First-principles data

crystal  symmetry  case  theory  remark  result
α-germanium monotelluride  -  +1% uniaxial strain parallel to [11-20]  r²SCAN  -  mean transverse strain -0.318 %
Au3 Bi2 K1 Rb2  R-3m, No. 166  external pressure of 2 GPa  GGA-PBEsol  without LO-TO splitting  top optical phonon 166 cm-1